DFT results

| formula | case | method | remark | result |
|---|---|---|---|---|
| amorphous Ga-Zn mixed oxide with a molar Ga-to-Zn ratio of 1:1 | Ga atom (neighbours O at 1.79, 1.83, 1.90 and 1.93 Å; nearest metal Ga at 2.91 Å), defect-free, quenched sample 4 | r2SCAN meta-GGA | not checked against measurements; a learned potential made the glass | initial-state Ga 1s core-level shift (CLS) from the mean Ga binding energy in the defect-free film -0.04 eV |
| amorphous In-Ga mixed oxide with a molar In-to-Ga ratio of 3:1 | Ga atom (bonded to 4 O; 3.59 Å from the defect) at an O vacancy (charge 0; the missing O was bonded to 2 In and 1 Ga; nearest metals In at 1.9 Å, In at 2.1 Å, Ga at 2.1 Å, In at 3.4 Å and In at 3.5 Å) | r2SCAN meta-GGA | not checked against measurements; a learned potential made the glass; it may ionize in a larger cell; with the core hole its sign may differ | initial-state Ga 1s core-level shift (CLS) from the mean Ga binding energy in the defect-free film -0.07 eV; initial-state gallium 1s core-electron binding energy minus that of the same atom without the defect -0.01 eV |
| amorphous In-Ga mixed oxide with a molar In-to-Ga ratio of 1:2 | Ga atom (bonded to 5 O; to 4 O without the defect; 2.53 Å from the defect) at interstitial H (charge -1; as a hydroxyl; nearest metals Ga at 2.4 Å, Ga at 2.5 Å, Ga at 2.6 Å, Ga at 2.6 Å and In at 2.8 Å) | r2SCAN meta-GGA | not checked against measurements; a learned potential made the glass; metals trap two of the electrons, and in HSE06 such forms are almost never as stable as charge +1; includes a lasting rearrangement of the glass; without the cell's charged background, about 0.2 eV higher per unit of positive charge; with the core hole its sign may differ | initial-state Ga 1s core-level shift (CLS) from the mean Ga binding energy in the defect-free film -0.44 eV; initial-state gallium 1s core-electron binding energy minus that of the same atom without the defect -0.17 eV |
| amorphous InGaZnO₄ with a low mass density of 5.53 g cm⁻³ | Ga atom (bonded to 4 O; 3.97 Å from the defect) at interstitial H (charge +1; as a hydroxyl; nearest metals In at 2.5 Å, In at 2.6 Å, Ga at 2.9 Å, In at 3.2 Å and In at 3.5 Å) | r2SCAN meta-GGA | not checked against measurements; a learned potential made the glass; without the cell's charged background, about 0.2 eV higher per unit of positive charge; with the core hole its sign may differ | initial-state Ga 1s core-level shift (CLS) from the mean Ga binding energy in the defect-free film 0.42 eV; initial-state gallium 1s core-electron binding energy minus that of the same atom without the defect -0.03 eV |
| non-crystalline In–Ga–Zn oxide with [In]:[Ga]:[Zn] = 1:3:2 | Ga atom (bonded to 4 O; 3.47 Å from the defect) at interstitial H (charge +1; as a hydroxyl; nearest metals Ga at 2.5 Å, Ga at 2.5 Å, Ga at 3.3 Å, Zn at 3.4 Å and Ga at 3.5 Å) | r2SCAN meta-GGA | not checked against measurements; a learned potential made the glass; without the cell's charged background, about 0.2 eV higher per unit of positive charge; with the core hole its sign may differ | initial-state Ga 1s core-level shift (CLS) from the mean Ga binding energy in the defect-free film 0.42 eV; initial-state gallium 1s core-electron binding energy minus that of the same atom without the defect 0.00 eV |
| amorphous In-Ga oxide (In:Ga = 1:5) | Ga atom (bonded to 4 O; 3.73 Å from the defect) at an O vacancy (charge +2; the missing O was bonded to 3 Ga; nearest metals Ga at 2.2 Å, Ga at 2.6 Å, Ga at 2.9 Å, Ga at 3.1 Å and Ga at 3.1 Å) | r2SCAN meta-GGA | not checked against measurements; a learned potential made the glass; without the cell's charged background, about 0.2 eV higher per unit of positive charge; with the core hole its sign may differ | initial-state Ga 1s core-level shift (CLS) from the mean Ga binding energy in the defect-free film 0.11 eV; initial-state gallium 1s core-electron binding energy minus that of the same atom without the defect 0.23 eV |
| amorphous In-Ga-Zn oxide (In:Ga:Zn = 1:2:1) | Ga atom (bonded to 4 O; 2.69 Å from the defect) at an O vacancy (charge +2; the missing O was bonded to 2 Ga and 1 Zn; nearest metals Ga at 2.5 Å, Zn at 2.7 Å, Ga at 2.7 Å, Ga at 2.9 Å and Ga at 3.1 Å) | r2SCAN meta-GGA | not checked against measurements; a learned potential made the glass; without the cell's charged background, about 0.2 eV higher per unit of positive charge; with the core hole its sign may differ | initial-state Ga 1s core-level shift (CLS) from the mean Ga binding energy in the defect-free film 0.36 eV; initial-state gallium 1s core-electron binding energy minus that of the same atom without the defect 0.36 eV |
| amorphous Ga-Zn mixed oxide with a molar Ga-to-Zn ratio of 1:2 | Ga atom (neighbours O at 1.81, 1.84, 1.84 and 1.89 Å; nearest metal Zn at 2.74 Å), defect-free, quenched sample 4 | r2SCAN meta-GGA | not checked against measurements; a learned potential made the glass | initial-state Ga 1s core-level shift (CLS) from the mean Ga binding energy in the defect-free film -0.13 eV |
| non-crystalline In–Ga–Zn oxide with [In]:[Ga]:[Zn] = 2:3:1 | Ga atom (bonded to 5 O; 3.81 Å from the defect) at interstitial H (charge -1; as H on metal; nearest metals In at 1.7 Å, Zn at 2.7 Å, Zn at 2.9 Å, Ga at 3.3 Å and Ga at 3.8 Å) | r2SCAN meta-GGA | not checked against measurements; a learned potential made the glass; usually not the lowest form at this charge; includes a lasting rearrangement of the glass; without the cell's charged background, about 0.2 eV higher per unit of positive charge; with the core hole its sign may differ | initial-state Ga 1s core-level shift (CLS) from the mean Ga binding energy in the defect-free film -0.51 eV; initial-state gallium 1s core-electron binding energy minus that of the same atom without the defect -0.05 eV |
| non-crystalline In–Ga–Zn oxide with [In]:[Ga]:[Zn] = 1:4:1 | Ga atom (with a share of the trapped electrons; neighbours O at 1.93, 1.95 and 2.14 Å; H at 1.80 Å; nearest metal Ga at 2.47 Å; 1.28 Å from the defect) at an O vacancy holding one H (charge -1; as H on metal; the missing O was bonded to 2 Ga and 1 Zn; nearest metals Ga at 1.3 Å, Ga at 1.7 Å, Zn at 2.1 Å, Ga at 3.0 Å and Ga at 3.5 Å) | r2SCAN meta-GGA | not checked against measurements; a learned potential made the glass; metals trap two of the electrons, and in HSE06 such forms are almost never as stable as charge +1; without the cell's charged background, about 0.2 eV higher per unit of positive charge; with the core hole its sign may differ | initial-state Ga 1s core-level shift (CLS) from the mean Ga binding energy in the defect-free film 0.06 eV; initial-state gallium 1s core-electron binding energy minus that of the same atom without the defect 0.04 eV |
| amorphous Ga-Zn mixed oxide with a molar Ga-to-Zn ratio of 5:1 | Ga atom (neighbours O at 1.87, 1.88, 1.98, 1.98 and 1.99 Å; nearest metal Ga at 2.73 Å), defect-free, quenched sample 5 | r2SCAN meta-GGA | not checked against measurements; a learned potential made the glass | initial-state Ga 1s core-level shift (CLS) from the mean Ga binding energy in the defect-free film -0.03 eV |
| amorphous Ga₂O₃ | Ga atom (bonded to 5 O; 3.57 Å from the defect) at interstitial H (charge -1; as H on metal; nearest metals Ga at 1.6 Å, Ga at 2.0 Å, Ga at 3.1 Å, Ga at 3.6 Å and Ga at 3.6 Å) | r2SCAN meta-GGA | not checked against measurements; a learned potential made the glass; usually not the lowest form at this charge; without the cell's charged background, about 0.2 eV higher per unit of positive charge; with the core hole its sign may differ | initial-state Ga 1s core-level shift (CLS) from the mean Ga binding energy in the defect-free film 0.09 eV; initial-state gallium 1s core-electron binding energy minus that of the same atom without the defect -0.03 eV |